First-principles data

We ran r2SCAN+rVV10 on the reaction La-O-H* + Zr(NMe2)4 → La-O-Zr(NMe2)3* + HNMe2 (next cycle's ligand exchange; following O-H* + LaCp3 → O-La(C5H5)2* + CpH and then O-La(C5H5)2* + H2O → O-La(C5H5)(OH)* + CpH and then O-La(C5H5)(OH)* + H2O → O-La(OH)2* + CpH; the grafted La is bonded to two O and two OH of the surface) on α-cristobalite SiO$_{2}$(101) surface with 4.9 single silanol groups/nm² (1.63 nm² cell) (remark: the starting surface has a lower form) and found that its new Zr-O bond length in the product is 1.89 Å. We ran r2SCAN+rVV10 on the reaction O-H* + Zr(OMe)4 → O-Zr(OMe)3* + MeOH (first ligand exchange) on hydroxylated monoclinic ZrO$_{2}$ ($\bar{1}$11) with a bridging OH density of 4.5 nm⁻² (1.33 nm² cell) and found that its new Zr-O bond length in the product is 1.93 Å.